DFT results

alpha-alumina, O–H complex (O_{i}–H_{i}), charge -1, atom: Al with 7 O at 1.87 to 2.26 Å, 1.9 Å from the defect
functional: r2SCAN
Bader charge of Al (ground state): 2.51 e
change in the Bader charge of Al (from the perfect crystal): 0.00 e